r²SCAN run on an O vacancy holding one H in amorphous In-Sn-Zn oxide (In:Sn:Zn = 1:1:1), charge 0, with H bonded to Zn at 1.60 Å, Zn at 1.73 Å, and 2.68 Å from the nearest O (remark: a learned potential made the glass) finished: Bader charge on H = -0.44 e
r²SCAN run on one H substituting for O in amorphous SnO2, q = 0, H–Sn = 1.72 and 2.07 Å, nearest O at 2.38 Å from H (remark: a learned potential made the glass) finished: Bader charge on H = -0.38 e
r²SCAN run on one H sitting in an O vacancy of amorphous Ga-Sn oxide having Ga:Sn = 1:1, q = 0, H–Ga = 1.64 and 1.81 Å, nearest O at 2.51 Å from H (remark: a learned potential made the glass) finished: Bader charge on H = -0.47 e
r²SCAN run on monoclinic HfO2 (P21/c, #14), cleavage fracture along a (-111) sheet of H_i defects, baddeleyite structure, axes a < b < c, β = 100°, 4.57 H per nm² or 2 per primitive cell of the plane, neutral cell, cut between atomic planes 0.67 Å apart, with O outermost on both sides, with H in the crystal before cleaving finished: lower of the 2 distinct H Bader charges = -0.05 e, Bader charge on H (higher of 2 distinct values) = 0.03 e, nearest-neighbor H-H distance = 0.741 Å, expansion perpendicular to the sheet = 0.06 Å
r²SCAN run on cubic NiAl (Pm-3m, #221), interstitial H (H(i)), CsCl-type structure, 108-site supercell (remark: the lone H has another site of nearly the same energy) finished: Bader charge on H = -0.62 e, closest H-Ni contact = 1.58 Å, coordination number of H = 2, trace of the relaxation volume tensor = 3.2 Å^3, lowest eigenvalue of the elastic dipole tensor = 3.4 eV, intermediate eigenvalue of the elastic dipole tensor = 3.4 eV
r²SCAN run on one hydrogen atom introduced into the amorphous Ti47N33O20 structure, most stable site in one supercell, with Ti atoms at 1.84, 1.92, 1.95 and 2.19 Å (remark: a learned potential made the glass) finished: H Bader charge = -0.65 e, H partial volume (approx.) = 0.8 Å^3, maximum atomic displacement in the host (occurring for N) = 0.10 Å
r²SCAN run on cubic Nb (Im-3m, #229), cleavage fracture along a (110) sheet of H_i defects, H at the cleaved surface after relaxation, H areal density 3.24 nm⁻², i.e. 1 per 4 in-plane primitive cells, uncharged cell, interlayer spacing 2.34 Å at the cut finished: Bader charge on H = -0.61 e, closest H-Nb contact = 2.037 Å, z(H) − z(topmost host atom) = 1.06 Å